Calculated properties

The etch step (*N)2SiF2 + HF(g) → (*N)SiF3 + *NH (HF breaking the Si-N back bond; once the site has reacted with 1 HF; the site also has a dative bond to *NH2) on β-Si3N4(0001) passivated by 6.0 NH2 and 6.0 NH per nm² (in-plane supercell area: 1.50 nm2) was studied in transition-state theory on rev-vdW-DF2//r²SCAN+rVV10 (remark: r2SCAN+rVV10 missed its lab check on barriers; a higher saddle may lie on the way), where its lg(r/s⁻¹) per free surface site at 250 °C, starting from the gas at a pressure of 1 Torr equals -0.6, its lg(r/s⁻¹) per free surface site at 600 °C, starting from the gas at a pressure of 1 Torr equals 0.6, its log10 of the kinetic constant in s⁻¹ for the adsorbed molecule passing over the barrier at 25 °C equals -6.7, its log10 of the kinetic constant in s⁻¹ for the adsorbed molecule passing over the barrier at 250 °C equals 1.5 and its log10 of the kinetic constant in s⁻¹ for the adsorbed molecule passing over the barrier at 600 °C equals 6.0.
Within r2SCAN, a Zn atom (bonded to 4 O; 2.50 Å from the defect) at interstitial H (charge -1; as H on metal; nearest metals Zn at 1.6 Å, Zn at 1.8 Å, Zn at 2.5 Å, In at 2.9 Å and Zn at 3.3 Å) in amorphous oxide of In and Zn in the atomic ratio 1:2 (remark: not checked against measurements; a learned potential made the glass; usually not the lowest form at this charge; without the cell's charged background, about 0.2 eV higher per unit of positive charge; with the core hole its sign may differ) is found to have an initial-state chemical shift of the Zn 1s binding energy from its mean in the defect-free film of 0.12 eV and an initial-state chemical shift of the Zn 1s XPS binding energy from the same atom's defect-free value of 0.09 eV.
An O atom (bonded to 1 In and 2 Ga; 3.61 Å from the defect) at interstitial H (charge -1; as a hydroxyl; nearest metals Ga at 2.3 Å, Ga at 2.5 Å, In at 2.5 Å, In at 3.2 Å and In at 3.2 Å) in amorphous oxide of In and Ga in the atomic ratio 1:1 was studied in LAK on r²SCAN geometries (remark: such values missed their lab check; a learned potential made the glass; metals trap two of the electrons, and in HSE06 such forms are almost never as stable as charge +1; includes a lasting rearrangement of the glass), where its ¹⁷O QCC (C_Q) equals 5.09 MHz.
Within PBEsol at r²SCAN's lattice, a Si-for-Ga substitution next to a Li-for-Ga substitution in beta-Ga2O3 [No. 12] (charge state 0, 4-fold coordinated Ga site, C1 symmetry) is found to have an interatomic distance d_Si–O from the defect Si, averaged over 2 adjacent O atoms of 1.641 Å.
Ru(cymene)(chd) adsorbed on Ru(0001) precovered with 7.5 O per nm² (1.59 nm² cell, chd: 1,3-cyclohexadiene, cymene: p-cymene) was studied in rev-vdW-DF2 (remark: includes a transfer of charge that depends on the cell, and is probably overstated), where its length of the longest Ru-C bond within the adsorbed species equals 2.26 Å and its largest C-C bond length inside the adsorbate equals 1.54 Å.
Within r²SCAN+rVV10, a C atom (bonded to 2 H, C and In) of intact adsorbed (3-dimethylaminopropyl)dimethylindium on clean Cu(111) surface (adsorbate coverage of 1.14 per nm²) (remark: partly dissociated, with a bond stretched by over 18%; at best metastable, as a reacted form is lower) is found to have a r(C-H) of 1.10 Å, a r(C-C) of 1.51 Å, a r(C-In) of 2.24 Å and a Δz above the uppermost heavy atom of the adsorbate-free surface of 3.1 Å.
An ordered monolayer of the thiol C11H22S (R-SH → RS* + ½ H2, R = undec-10-enyl) on bare Rh(111) (5.36 molecules per nm², 1 per cell) was studied in optB88-vdW on rev-vdW-DF2 geometries (remark: not checked against measurements), where its reaction energy per molecule relative to the uncoated surface and gas-phase molecules (negative = favorable) equals -2.91 eV.
Mn_Si at the coincidence-site interface between C54 TiSi2(001) and WC-structure TaN(0001) terminated by Ta (minimum-energy site, area per solute 1.38 nm², surface cells matched 7:19, θ = 4.2°, ε(TaN) = -1.2% and -1.8%, a < b < c convention) was studied in r2SCAN (remark: an idealized interface, with no sites tried inside the TaN; the host has moments that may be an artifact), where its distance from the Mn solute to the nearest Si atom equals 2.30 Å, its distance from the Mn solute to the nearest Ti atom equals 2.58 Å, its distance from the Mn solute to the nearest Ta atom equals 2.78 Å, its Bader charge of the Mn solute equals -0.19 e, its on-site moment of the Mn solute by Hirshfeld population analysis equals 1.87 μB and its Mn solute Voronoi volume equals 13.2 Å³.